{"compound": "gaseous WCp(CO)2(NO)", "system": "name: dicarbonyl(cyclopentadienyl)(nitrosyl)tungsten", "method": "ωB97M-V//ωB97X-D3(BJ)", "tungsten 5d content of the orbital vacated by vertical electron removal [%]": 58, "carbon 2p content of the orbital vacated by vertical electron removal [%]": 20, "oxygen 2p content of the orbital vacated by vertical electron removal [%]": 18, "RMS radius of the orbital vacated by vertical ionization [Å]": 1.9}
{"compound": "gaseous WF2Cl2", "system": "name: dichlorodifluorotungsten", "method": "ωB97M-V//ωB97X-D3(BJ)", "tungsten 5d content of the orbital vacated by vertical electron removal [%]": 66, "chlorine 3p content of the orbital vacated by vertical electron removal [%]": 18, "fluorine 2p content of the orbital vacated by vertical electron removal [%]": 12, "hole-orbital weight outside the occupied free-atom shells (vertical ionization) [%]": 4, "RMS radius of the orbital vacated by vertical ionization [Å]": 1.5}
{"compound": "gaseous WCp(CO)(NO)", "system": "name: carbonyl(cyclopentadienyl)(nitrosyl)tungsten", "method": "ωB97M-V//ωB97X-D3(BJ)", "remark": "a ground state's spin is unsure", "tungsten 5d content of the orbital vacated by vertical electron removal [%]": 67, "carbon 2p content of the orbital vacated by vertical electron removal [%]": 18, "oxygen 2p content of the orbital vacated by vertical electron removal [%]": 10, "RMS radius of the orbital vacated by vertical ionization [Å]": 1.8}
{"compound": "gaseous W(CO)5(NH3)", "system": "name: amminepentacarbonyltungsten", "method": "ωB97M-V//ωB97X-D3(BJ)", "tungsten 5d content of the orbital vacated by vertical electron removal [%]": 63, "oxygen 2p content of the orbital vacated by vertical electron removal [%]": 20, "carbon 2p content of the orbital vacated by vertical electron removal [%]": 14, "RMS radius of the orbital vacated by vertical ionization [Å]": 1.9}
{"compound": "gaseous WClBr4", "system": "name: tetrabromochlorotungsten", "method": "ωB97M-V//ωB97X-D3(BJ)", "tungsten 5d content of the orbital vacated by vertical electron removal [%]": 62, "bromine 4p content of the orbital vacated by vertical electron removal [%]": 36, "RMS radius of the orbital vacated by vertical ionization [Å]": 1.9}
{"compound": "gaseous W(C2H4)(CO)4", "system": "name: tetracarbonyl(ethylene)tungsten", "method": "ωB97M-V//ωB97X-D3(BJ)", "tungsten 5d content of the orbital vacated by vertical electron removal [%]": 51, "oxygen 2p content of the orbital vacated by vertical electron removal [%]": 22, "carbon 2p content of the orbital vacated by vertical electron removal [%]": 21, "RMS radius of the orbital vacated by vertical ionization [Å]": 1.9}
{"compound": "gaseous WCl5", "system": "name: tungsten pentachloride", "method": "ωB97M-V//ωB97X-D3(BJ)", "tungsten 5d content of the orbital vacated by vertical electron removal [%]": 62, "chlorine 3p content of the orbital vacated by vertical electron removal [%]": 35, "RMS radius of the orbital vacated by vertical ionization [Å]": 1.8}
{"compound": "gaseous W(O)H2", "system": "name: dihydridooxotungsten", "method": "ωB97M-V//ωB97X-D3(BJ)", "tungsten 5d content of the orbital vacated by vertical electron removal [%]": 99, "RMS radius of the orbital vacated by vertical ionization [Å]": 1.2}
{"compound": "gaseous WO(NH2)", "system": "name: amidooxotungsten", "method": "ωB97M-V//ωB97X-D3(BJ)", "tungsten 5d content of the orbital vacated by vertical electron removal [%]": 46, "tungsten 6s content of the orbital vacated by vertical electron removal [%]": 33, "oxygen 2p content of the orbital vacated by vertical electron removal [%]": 11, "hole-orbital weight outside the occupied free-atom shells (vertical ionization) [%]": 6, "RMS radius of the orbital vacated by vertical ionization [Å]": 1.5}